## YLuCl₆ [C2], +1% [100] uniaxial strain
PBE+D3(BJ) results
strain energy: 0.190 meV atom⁻¹
σ (uniaxial, tension positive): 0.207 GPa

## ordered Cd₀.₅Hg₀.₅Se₀.₂₅Te₀.₇₅ [R3m], +1.5% (0001) biaxial strain
r2SCAN results
strain energy: 3.348 meV atom⁻¹
half-trace of the in-plane stress tensor (compression negative): 1.039 GPa

## ordered Ge₀.₅Si₂.₅N₄ [Pm], -1% (001) biaxial strain
PBEsol results
remark: doubtful
strain energy: 3.078 meV atom⁻¹

## ordered Sr₀.₅Ca₀.₅RuO₃ [I4̄2m], -1% [100] uniaxial strain
SevenNet-0 (machine-learned potential) results
strain energy: 0.418 meV atom⁻¹
σ (uniaxial, tension positive): -1.089 GPa

## Cs₂GeI₆ [Fm3̄m], -2.4% [110] uniaxial strain
SevenNet-0 (machine-learned potential) results
strain energy: 0.641 meV atom⁻¹
σ (uniaxial, tension positive): -0.203 GPa

## ordered Cd₀.₂₅Zn₀.₇₅S₀.₇₅Se₀.₂₅ [P3m1], (0001) plane strained biaxially by +4.5%, remaining dimensions unchanged
Stillinger-Weber (force field) results
strain energy: 48.44 meV atom⁻¹
half-trace of the in-plane stress tensor (compression negative): 7.402 GPa

## ZrS₂, nanosheet, biaxial in-plane strain ε = -1.5%
PBEsol results
strain energy: 6.457 meV atom⁻¹
mean in-plane stress (σ_xx + σ_yy)/2 (negative in compression): -1.910 N/m

## K₂SeBr₆ [Fm3̄m], +1% [111] uniaxial strain
PBE results
strain energy: 0.080 meV atom⁻¹
σ (uniaxial, tension positive): 0.160 GPa

## Ga2S2Te [I41md], +2.4% biaxial strain in the (001) plane
r2SCAN+D3(BJ) results
strain energy: 6.011 meV atom⁻¹
half-trace of the in-plane stress tensor (compression negative): 1.657 GPa

## rutile TiO₂ [P4₂/mnm], (001) plane strained biaxially by -3%, remaining dimensions unchanged
Buckingham (force field) results
strain energy: 34.60 meV atom⁻¹
half-trace of the in-plane stress tensor (compression negative): -19.75 GPa

## TiTa [Cmmm], (010) plane strained biaxially by +1%, remaining dimensions unchanged
LDA results
remark: doubtful: it includes the strain energy of another functional's geometry
strain energy: 25.35 meV atom⁻¹

## InFe₃O₆ [R3], (0001) plane strained biaxially by +2%, remaining dimensions unchanged
SevenNet-l3i5 (machine-learned potential) results
strain energy: 12.12 meV atom⁻¹
half-trace of the in-plane stress tensor (compression negative): 8.405 GPa

## ordered Sn₀.₅Ge₀.₅O₂ [Cmmm], -0.75% (001) biaxial strain
PBEsol results
strain energy: 1.473 meV atom⁻¹
half-trace of the in-plane stress tensor (compression negative): -2.563 GPa

## ordered Ta₀.₅Nb₀.₅MoCo₄ [P3m1], +1% [11̄00] uniaxial strain
r2SCAN results
remark: doubtful
strain energy: 0.825 meV atom⁻¹
σ (uniaxial, tension positive): 2.071 GPa

## Ba₄Ti₃O₁₀ [Cmce], -1.5% [010] uniaxial strain
PBEsol results
strain energy: 2.194 meV atom⁻¹
σ (uniaxial, tension positive): -3.385 GPa

## Sc₄InAlN₆ [C2/m], +2% [001] uniaxial strain
r2SCAN results
strain energy: 5.087 meV atom⁻¹
σ (uniaxial, tension positive): 7.219 GPa